Calculated properties

r2SCAN+rVV10 predicts that Si2Cl6 adsorbate on a clean bixbyite Y2O3(111) slab (molecular adsorption, coverage 0.52 nm⁻²) (remark: at best metastable, as a reacted form is lower in r2SCAN+rVV10) has a shortest bond from adsorbate Cl to surface Y of 2.86 Å, a shortest bond from adsorbate Si to surface O of 1.64 Å, a largest change in Si-Cl bond length on adsorption of 0.260 Å and a largest change in Si-Si bond length on adsorption of 0.075 Å.